r2SCAN run on L10 NiPt (P4/mmm, tetragonal) finished: cell volume per atom = 13.1 Å³ per atom